amorphous InGaZnO$_4$ generated with a cooling rate of 3 K/ps, O vacancy (charge +1; the missing O was bonded to 2 In, 1 Ga and 1 Zn; nearest metals Ga at 1.5 Å, Zn at 2.0 Å, In at 2.1 Å, In at 2.6 Å and Zn at 3.3 Å)
functional: HSE06 on r2SCAN geometries
remark: not checked against measurements; a learned potential made the glass; this form is never the stable one in HSE06
rms width of the whole ESR spectrum from In, Ga and H hyperfine coupling: 46.9 mT
standard deviation of the full EPR spectrum due to In, Ga and H hyperfine splittings excluding the largest-contributing nucleus: 13.9 mT
spin participation ratio (as a fraction of a cell of about 170 atoms): 0.049

amorphous ternary oxide containing indium and zinc in a mole ratio of 1 to 1, O vacancy (charge +1; the missing O was bonded to 1 In and 2 Zn; nearest metals Zn at 1.8 Å, In at 2.0 Å, Zn at 2.3 Å, Zn at 3.4 Å and Zn at 3.5 Å)
functional: DFT (r2SCAN)
remark: not checked against measurements; a learned potential made the glass; this form is never the stable one in HSE06
rms width of the whole ESR spectrum from In, Ga and H hyperfine coupling: 314.4 mT
standard deviation of the full EPR spectrum due to In, Ga and H hyperfine splittings excluding the largest-contributing nucleus: 4.8 mT
spin participation ratio (as a fraction of a cell of about 160 atoms): 0.051

amorphous In-Ga-Zn oxide (In:Ga:Zn = 1:1:2), interstitial H (charge 0; as H on metal; nearest metals Zn at 1.6 Å, Zn at 2.1 Å, Zn at 2.8 Å, Zn at 3.2 Å and In at 3.3 Å)
functional: DFT (r2SCAN)
remark: not checked against measurements; a learned potential made the glass; the structure isn't a minimum in HSE06; this form is never the stable one in HSE06
rms width of the whole ESR spectrum from In, Ga and H hyperfine coupling: 13.8 mT
standard deviation of the full EPR spectrum due to In, Ga and H hyperfine splittings excluding the largest-contributing nucleus: 5.0 mT
spin participation ratio (as a fraction of a cell of about 160 atoms): 0.047

amorphous In-Ga-Zn-O (In:Ga:Zn = 3:1:2), O vacancy (charge +1; the missing O was bonded to 3 In and 1 Zn; nearest metals Zn at 1.7 Å, In at 2.1 Å, In at 2.4 Å, In at 2.7 Å and In at 3.4 Å)
functional: LAK on r2SCAN geometries
remark: not checked against measurements; a learned potential made the glass; it may ionize in a larger cell; this form is never the stable one in HSE06
rms width of the whole ESR spectrum from In, Ga and H hyperfine coupling: 341.2 mT
standard deviation of the full EPR spectrum due to In, Ga and H hyperfine splittings excluding the largest-contributing nucleus: 21.0 mT
spin participation ratio (as a fraction of a cell of about 170 atoms): 0.051